Simulation summary

compound  functional  remark  result
Si-on-N defect at an inner N position in a single layer of MoSi2N4 in vacuum  rev-vdW-DF2  the same atoms are lower as another defect; not checked against measurements  formation energy when neutral (from diamond-structure Si and N2 gas) 6.49 eV
free-standing 2H-WS2 monolayer with an adsorbed Cl atom  HSE  not checked against measurements  E_form (neutral, from Cl2 gas) 0.80 eV
Mo-site Re paired with a neighbouring S vacancy in free-standing ML 2H-MoS2  HSE  a hybrid suits the metal reservoir poorly; not checked against measurements  formation energy when neutral (from hcp Re, bcc Mo and α-S) 3.85 eV
Ga-site Sb in free-standing GaTe single layer  r2SCAN+rVV10  a lower bound, as the guest's own compounds aren't counted; not checked against measurements  E_f(q = 0), Ga-rich, μ_Sb = μ(solid Sb) 1.99 eV; E_f(q = 0), Te-rich, μ_Sb = μ(solid Sb) 1.27 eV
isolated Mo adatom on an unsupported 1T-PtS2 monolayer  r2SCAN+rVV10  the same atoms are lower as another defect; not checked against measurements  formation energy of the neutral defect relative to bulk bcc Mo 2.84 eV
(SH)_Se in free-standing monolayer InSe  r2SCAN+rVV10  depends on the cell's size; not checked against measurements  formation energy when neutral (from α-S, H2 gas and solid Se) 1.43 eV
vanadium on Hf's site beside a vacancy of S in free-standing monolayer 1T-HfS2  HSE  a hybrid suits the metal reservoir poorly; not checked against measurements  formation energy when neutral (from bcc V, hcp Hf and α-S) 4.02 eV
single Pt adatom on a suspended As monolayer with the buckled hexagonal structure  rev-vdW-DF2  the same atoms are lower as another defect; depends on the cell's size; not checked against measurements  zero-charge defect formation energy, bulk fcc platinum reservoir 1.84 eV
Ga substitutional at the Te site of freestanding single-layer 2H-MoTe2  HSE  a lower bound, as the guest's own compounds aren't counted; not checked against measurements  E_f(q = 0), Mo-rich, μ_Ga = μ(solid Ga) 1.57 eV; E_f(q = 0), Te-rich, μ_Ga = μ(solid Ga) 2.07 eV
chlorine substituting for sulfur in a free-standing 2H Janus MoSSe single layer  HSE  not checked against measurements  neutral formation energy with elemental references Cl2 gas and α-sulfur 1.22 eV
tungsten substituting for selenium in a free-standing 2H Janus WSSe single layer  rev-vdW-DF2  not checked against measurements  formation energy when neutral (from bcc W and solid Se) 6.08 eV
Pb on Sn's site in free-standing monolayer 1T-SnS2  rev-vdW-DF2  a lower bound, as the guest's own compounds aren't counted; not checked against measurements  formation energy of the neutral defect, Sn-rich, relative to face-centred cubic Pb 1.34 eV; formation energy of the neutral defect, S-rich, relative to face-centred cubic Pb 0.23 eV
Ge_B in free-standing monolayer h-BN  rev-vdW-DF2  depends on the cell's size; a lower bound, as the guest's own compounds aren't counted; not checked against measurements  neutral-state formation energy, B-rich, relative to Ge in the cubic diamond structure (Fd-3m) 4.71 eV; neutral-state formation energy, N-rich, relative to Ge in the cubic diamond structure (Fd-3m) 2.16 eV
Ti-site S in free-standing TiS3 single layer  rev-vdW-DF2  not checked against measurements  formation energy when neutral (from α-S and hcp Ti) 5.87 eV; neutral defect formation energy (Ti-rich) 7.25 eV; neutral defect formation energy (S-rich) 1.71 eV
O on Se's site beside a vacancy of Se in the same plane in free-standing monolayer 2H-WSe2  rev-vdW-DF2  a lower bound, as the guest's own compounds aren't counted; not checked against measurements  neutral dopant formation energy in W-rich conditions with O2(g) as the O reference -0.66 eV; neutral dopant formation energy in Se-rich conditions with O2(g) as the O reference 0.82 eV
B substitutional at the Se site of freestanding single-layer 2H-MoSe2  r2SCAN+rVV10  not checked against measurements  formation energy when neutral (from α-B and solid Se) 3.44 eV
adatom of Au on free-standing puckered monolayer SnS  rev-vdW-DF2  not checked against measurements  zero-charge defect formation energy, bulk fcc gold reservoir 1.77 eV
C on Se's site in free-standing monolayer 1T-HfSe2  r2SCAN+rVV10  depends on the cell's size; a carrier spreads over the cell; a lower bound, as the guest's own compounds aren't counted; not checked against measurements  neutral formation energy, Hf-rich, with C from graphite 2.27 eV; neutral formation energy, Se-rich, with C from graphite 4.47 eV
Mg_Sn defect in a free-standing 1T-SnSe2 monolayer  rev-vdW-DF2  a lower bound, as the guest's own compounds aren't counted; not checked against measurements  defect formation energy in the neutral charge state, Sn-rich limit, hcp Mg reference -0.44 eV; defect formation energy in the neutral charge state, Se-rich limit, hcp Mg reference -1.25 eV
Br_S defect in a free-standing 1T-ZrS2 monolayer  r2SCAN+rVV10  depends on the cell's size; a lower bound, as the guest's own compounds aren't counted; not checked against measurements  E_f(q = 0), Zr-rich, μ_Br = μ(solid Br) -2.42 eV; E_f(q = 0), S-rich, μ_Br = μ(solid Br) 0.18 eV
interstitial Pt inside the layer in free-standing monolayer 1T-PtSe2  r2SCAN+rVV10  the same atoms are lower as another defect; not checked against measurements  zero-charge defect formation energy, bulk fcc platinum reservoir 2.94 eV; neutral defect formation energy (Pt-rich) 2.94 eV; neutral defect formation energy (Se-rich) 4.00 eV